Computed values

Q: What does PBEsol give for cubic tetranickel nitride?
A: The volumetric mass density is 8.335 g/cm³, the average distance from each atom to its closest neighbor is 1.989 Å, the lattice parameter a is 3.673 Å and the avg. 1NN shell distance (Ni site) is 2.344 Å.
In experiments on Ni4N (Pm-3m), a = 3.72 Å (cubic, Fe4N type).